Simulation summary

Within r2SCAN+rVV10, In<sub>2</sub>TeSe<sub>2</sub> (space group I4<sub>1</sub>md) is found to have a shear modulus of 12 GPa and an E-modulus of 29 GPa. Ta2Mo2C3 (space group C2/m) was studied in r²SCAN, where its shear modulus equals 143 GPa and its E-modulus equals 360 GPa. Co<sub>2</sub>Ge<sub>3</sub>O<sub>8</sub> (space group Pmn2<sub>1</sub>) was studied in r2SCAN+U, where its shear modulus equals 70 GPa and its E-modulus equals 184 GPa. Within r²SCAN, NiIr<sub>3</sub>O<sub>6</sub> (space group P2/m) is found to have a shear modulus of 88 GPa and an E-modulus of 235 GPa. ZnSnSb2 (space group I-42d) was studied in r²SCAN, where its shear modulus equals 27 GPa and its E-modulus equals 68 GPa. Within r2SCAN+rVV10, InGeSe3 (space group P-31m) is found to have a shear modulus of 18 GPa and an E-modulus of 45 GPa. Within r2SCAN+U, Li5Ti2V3O10 (space group P-1) is found to have a shear modulus of 89 GPa and an E-modulus of 217 GPa. Sc<sub>6</sub>Te<sub>2</sub>S (space group P2<sub>1</sub>/c) was studied in r²SCAN, where its shear modulus equals 35 GPa and its E-modulus equals 89 GPa.